| Crystal | Case | Method | Si–C(leaving group) Wiberg bond index | IAO charge on the central Si atom [e] | Leaving-carbon IAO charge [e] |
|---|---|---|---|---|---|
| second intermediate in the aqueous cleavage of the Si-C bond of SiF3-CH=CH2 (a cluster model of a low-k film, as made or after a plasma) by HF2⁻ | 3 further explicit waters, etchant at 1 mol/L, associative path; at this point: adduct | ωB97M-V/SMD//B3LYP-D4 | 0.68 | 1.89 | -0.57 |